Calculated properties

With r2SCAN meta-GGA, we obtain for Ta2WN3 [P-62c] a lowest ω_opt(Γ) (< 0 if imaginary) of 110.1 cm-1.